vacancy-ordered double perovskite SnCs2Br6, (111) surface, film 18.7 angstroms in thickness; RPBE; ionization potential 6.16 eV
wurtzite GaP (P63mc), (11-20) surface, 3.8 Å film; RPBE+D3; ionization potential 5.74 eV [observed: GaP (F-43m): ionisation energy = 6 eV (approximate)]
B1 NaH, (001) surface, film 21.5 angstroms in thickness; HSE06@PBE; ionization potential 4.91 eV
MoWTe4 (C2/m, no. 12), 2D sheet, number of layers: 1; PBE+D3(BJ); ionization potential 4.74 eV
InSbSeTe2 (R3m, no. 160), 2D sheet, number of layers: 1; PBEsol+D3(BJ) (remark: doubtful); ionization potential 5.37 eV
WSSe (R3m), sheet, 1 layer; SCAN (remark: doubtful); ionization potential 5.96 eV
PtSnS4 (C2/m, no. 12), 2D sheet, 2-layer; PBE+D3(BJ); ionization potential 6.15 eV
Ga2InPAs2 (P3m1, no. 156), (11-20) surface, film 4.0 angstroms in thickness; PW91; ionization potential 5.36 eV